Simulation summary

U2SbN2 in P-3m1, (11-20) surface, 5.7 Å film / HSE06 (remark: doubtful: it includes the strain energy of another functional's geometry) / surface energy γ 0.96 J/m2
monoclinic Ge4PdPt3Zr4 in Pm / optB88-vdW (remark: doubtful: it includes the strain energy of another functional's geometry) / heat of formation -0.94 eV atom⁻¹
orthorhombic Ta4TiTl3 in Cmmm / r2SCAN (remark: doubtful: it includes the strain energy of another functional's geometry) / E_mix (ref. Ti5Tl3 and Ta5Tl3, both Cmmm) 25.90 meV atom⁻¹
tetragonal Br5ClRb2W in I4mm, neutral bromine vacancy (V_Br) (site 1 of 2), 36-atom cell / r2SCAN (remark: doubtful: a missing or small moment may come from starting with too little spin, or none) / electronic density of states near the Fermi level (within about 0.4 eV) 0.850 states/eV per atom
tetragonal Cu2Sc2Sn in P4/mbm / PBEsol / elastic constant C33 127.8 GPa / elastic constant C44 68.93 GPa / Poisson's ratio from the Hill-averaged bulk and shear moduli 0.268 / aggregate compressional wave velocity V_P 5.170 km/s / v_t (polycrystal) 2.909 km/s / θ_D from elastic constants 372.0 K
SrNiF6 in R-3m / r2SCAN / heat of formation -2.75 eV atom⁻¹
orthorhombic Ag6Au5Cu in Immm, neutral silver vacancy (V_Ag) (next to 4 Ag, 6 Au and 2 Cu), 36-atom cell / PBEsol / electronic density of states near the Fermi level (within about 0.4 eV) 0.267 states/eV per atom
tetragonal Au8Sn in I4/mmm / r2SCAN / heat of formation 0.01 eV atom⁻¹
Mg4YPt2 in P42/mnm, (001) surface, 8.9 Å film / PET-OMAD-S (machine-learned potential) / surface energy γ 1.05 J/m2
Ca2Rh4AlSi3 in C222, Sb substituting for Si (4-fold site), 1 in 9 / MS-PBEl (remark: doubtful: it includes the strain energy of another functional's geometry) / energy of substitution 0.17 eV
tetragonal F5NaORb2Zr (1 0 0) in I4mm, 12.3 Å film / r2SCAN / ionisation energy 6.51 eV
theta-Al2Cu, substitutional vanadium on the copper site, 12.5% V / LDA / electronic density of states near the Fermi level (within about 0.4 eV) 0.412 states/eV per atom
VWFe2 in P4/mmm / PBEsol / electronic density of states near the Fermi level (within about 0.2 eV) 0.512 states/eV per atom / mean carrier speed at the Fermi energy 3.523 10⁵ m/s / G_Hill 126.9 GPa / VRH Young's modulus 332.5 GPa / elastic constant C11 541.7 GPa / elastic constant C12 155.5 GPa
orthorhombic Ge3La2Pt in Pmm2, substitutional potassium on the lanthanum site (K_La) (next to 8 Ge and 4 Pt), 1 in 8 / BEEF-vdW (remark: doubtful: it includes the strain energy of another functional's geometry) / energy of substitution 2.43 eV
orthorhombic Al2B2GaNP4 in Imm2 / TM (remark: doubtful) / orientationally averaged effective hole mass (harmonic average) 0.427 m_0
orthorhombic AgCuLiTaTe4 in P222 / PBEsol (remark: doubtful) / orientationally averaged effective hole mass (harmonic average) 0.457 m_0